We ran DFT (r2SCAN) on the (010) surface of Y5Pd2In4 (Pbam) (ending in half a plane of Y over In and Y) and found that its outer atoms move out from slab middle (Y) is -0.29 Å.
We ran DFT (r2SCAN) on the (001) surface plane of Y₂Al (Pnma) (outermost layer Y, subsurface Al) and found that its outer atoms move out from slab middle (Y) is -0.07 Å.
When the (010) surface of SrIr (Cmcm) (ending in Sr over Ir) is calculated with DFT (r2SCAN), the outer atoms move out from slab middle (Sr) is 0.00 Å.
We ran r2SCAN+rVV10 on the (110) surface plane of Ba₄Bi₃ (I4̄3d) (outermost layer half a layer of Ba, subsurface Bi) and found that its outer atoms move out from slab middle (Ba) is -0.41 Å.
When the (010) surface plane of iron(II) metasilicate (C2/c) (outermost layer FeO₂, subsurface Fe) is calculated with r2SCAN+U, the outer atoms move out from slab middle (Fe) is -0.25 Å and the outer atoms move out from slab middle (O) is -0.07 Å.
We ran DFT (r2SCAN) on the (102) surface of Ag2S (Cmcm) (ending in Ag2S over Ag2S) and found that its outer atoms move out from slab middle (Ag) is -0.30 Å and its outer atoms move out from slab middle (S) is 0.50 Å.
We ran DFT (r2SCAN) on the (010) surface plane of Li₇Ge₂ (Cmmm) (outermost layer Ge, subsurface Li) and found that its outer atoms move out from slab middle (Ge) is -0.10 Å.
We ran DFT (r2SCAN) on the (110) surface of GdFe4Al8 (I4/mmm) (ending in half a plane of Fe over 2 Al) and found that its outer atoms move out from slab middle (Fe) is -0.17 Å.